Computed values

Formula & Symmetry & Theory & Density of states within about 0.2 eV of the Fermi level [states/eV per atom] & Spin polarisation near the Fermi level [%] & Largest spin moment on one atom [μB] \\
\hline
Nb2Ir5Mn & Amm2 & vdW-DF-cx & 0.633 & -20.09 & 2.531 \\